FePdCu2 intermetallic (#119)
functional: DFT-PBEsol
lowest Γ-point phonon frequency excluding acoustic modes (imaginary reported as negative): 158.1 cm-1

InGaB4 (indium gallium boride) (#71)
functional: MACE-MPA-0 (machine-learned potential)
remark: doubtful: it relaxed to a cell whose proportions differ from the given one's by over 8%
lowest Γ-point phonon frequency excluding acoustic modes (imaginary reported as negative): -117.7 cm-1

In2GaAlSb4 (P3m1)
functional: PET-OMAD-S (machine-learned potential)
lowest Γ-point phonon frequency excluding acoustic modes (imaginary reported as negative): 29.59 cm-1

VMgSbO6 (#8)
functional: PET-OMat-S (machine-learned potential)
lowest Γ-point phonon frequency excluding acoustic modes (imaginary reported as negative): 72.76 cm-1

MgMoF6 (P63/mmc)
functional: PET-OMat-S (machine-learned potential)
lowest Γ-point phonon frequency excluding acoustic modes (imaginary reported as negative): -251.2 cm-1

Mg3CdPbSeTe4 (Cm)
functional: MACE-MPA-0 (machine-learned potential)
lowest Γ-point phonon frequency excluding acoustic modes (imaginary reported as negative): 23.44 cm-1

magnesium hafnate (MgHfO3) (#99)
functional: DFT-PBEsol
lowest Γ-point phonon frequency excluding acoustic modes (imaginary reported as negative): 68.63 cm-1
one-third of the trace of the high-frequency dielectric tensor: 3.917
n∞ (orientational average): 1.979
birefringence n∥ − n⊥ relative to the optic axis: -0.011

HfMn2Zn3 intermetallic (#123)
functional: HSEsol
remark: not the ground state
lowest Γ-point phonon frequency excluding acoustic modes (imaginary reported as negative): 93.40 cm-1

Pt2PdNi3 intermetallic (#156)
functional: EAM (force field)
lowest Γ-point phonon frequency excluding acoustic modes (imaginary reported as negative): 46.04 cm-1

Cs3H2F (Immm)
functional: DFT-PBEsol
lowest Γ-point phonon frequency excluding acoustic modes (imaginary reported as negative): 38.56 cm-1
threshold energy for strong absorption (10 per micrometer): 3.405 eV
reflectance at 589 nm: 9.567 %
n at 589 nm: 1.896
optical extinction coefficient at a wavelength of 589 nm: 0.000
n at 193 nm: 1.696

Ca2CoOsO6 (calcium cobalt osmium oxide) (#87)
functional: DFT-PBEsol
lowest Γ-point phonon frequency excluding acoustic modes (imaginary reported as negative): -121.0 cm-1

Ba3As2Sb (#189)
functional: PET-OMat-S+D3(BJ) (machine-learned potential)
lowest Γ-point phonon frequency excluding acoustic modes (imaginary reported as negative): 43.63 cm-1

CoPt2Pd2 (I4/mmm)
functional: EAM (force field)
lowest Γ-point phonon frequency excluding acoustic modes (imaginary reported as negative): 69.53 cm-1

MgZn2Bi2 intermetallic (#164)
functional: PET-OMAD-S (machine-learned potential)
lowest Γ-point phonon frequency excluding acoustic modes (imaginary reported as negative): 37.73 cm-1

Hg3MgS2Se2 (#160)
functional: PBEsol+D3(BJ)
lowest Γ-point phonon frequency excluding acoustic modes (imaginary reported as negative): 11.25 cm-1

FeCo2Pt intermetallic (#123)
functional: EAM (force field)
lowest Γ-point phonon frequency excluding acoustic modes (imaginary reported as negative): 146.0 cm-1

C4H10Br2CuN10 (#2), at p = 2 GPa
functional: rVV10
lowest Γ-point phonon frequency excluding acoustic modes (imaginary reported as negative): 62.54 cm-1

Hf3Si2O10 (#166)
functional: PET-OMat-S (machine-learned potential)
lowest Γ-point phonon frequency excluding acoustic modes (imaginary reported as negative): -301.1 cm-1

Mn4Co2SnSi (manganese cobalt tin silicide) (#115)
functional: PET-OMat-S (machine-learned potential)
lowest Γ-point phonon frequency excluding acoustic modes (imaginary reported as negative): 132.9 cm-1

Sr2NbIrO6 (strontium niobium iridium oxide) (#225)
functional: DFT (r2SCAN)
lowest Γ-point phonon frequency excluding acoustic modes (imaginary reported as negative): -126.0 cm-1

InMoIr2 intermetallic (#123)
functional: DFT-PBEsol
lowest Γ-point phonon frequency excluding acoustic modes (imaginary reported as negative): 101.4 cm-1

Hg2Al3GaTe8 (mercury aluminum gallium telluride) (#5)
functional: PET-OMAD-S (machine-learned potential)
lowest Γ-point phonon frequency excluding acoustic modes (imaginary reported as negative): 29.38 cm-1

Rh3Zn2In intermetallic (#123)
functional: DFT-PBEsol
lowest Γ-point phonon frequency excluding acoustic modes (imaginary reported as negative): 102.1 cm-1

lithium scandate (LiScO2) (#166)
functional: rigid-ion Morse (force field)
lowest Γ-point phonon frequency excluding acoustic modes (imaginary reported as negative): -98.02 cm-1

CaAuF5 (P-1)
functional: hybrid DFT (HSE06)
lowest Γ-point phonon frequency excluding acoustic modes (imaginary reported as negative): 57.22 cm-1

SrCaAu2Sn2 intermetallic (#164)
functional: PET-OMat-S (machine-learned potential)
lowest Γ-point phonon frequency excluding acoustic modes (imaginary reported as negative): 27.68 cm-1

Mo2CrTiN4 (molybdenum chromium titanium nitride) (#164)
functional: hybrid DFT (HSE06)
lowest Γ-point phonon frequency excluding acoustic modes (imaginary reported as negative): 138.1 cm-1

Ge2SeTe (#8)
functional: rev-vdW-DF2
lowest Γ-point phonon frequency excluding acoustic modes (imaginary reported as negative): 55.26 cm-1
threshold energy for strong absorption (10 per micrometer): 1.054 eV
reflectance at 589 nm: 58.23 %
n at 589 nm: 5.085
optical extinction coefficient at a wavelength of 589 nm: 3.416
n at 193 nm: 0.881

lanthanum lutetium oxide (LaLuO3) (#74)
functional: MACE-MPA-0 (machine-learned potential)
lowest Γ-point phonon frequency excluding acoustic modes (imaginary reported as negative): -40.54 cm-1

cesium uranyl tetrachloride (Cs2UO2Cl4) (#12), +2.25% (001) biaxial strain
functional: r2SCAN+D4
lowest Γ-point phonon frequency excluding acoustic modes (imaginary reported as negative): 39.35 cm-1
one-third of the trace of the high-frequency dielectric tensor: 2.754
n∞ (orientational average): 1.660
measured: unstrained Cs2UO2Cl4 (C2/m): refractive index = 1.608 (at 589 nm, least principal value)

Lu2Os2O7 (lutetium osmium oxide) (#227)
functional: MACE-MPA-0 (machine-learned potential)
lowest Γ-point phonon frequency excluding acoustic modes (imaginary reported as negative): 13.95 cm-1

C14H8S6 (#14)
functional: PET-OMat-S+D3(BJ) (machine-learned potential)
lowest Γ-point phonon frequency excluding acoustic modes (imaginary reported as negative): 13.11 cm-1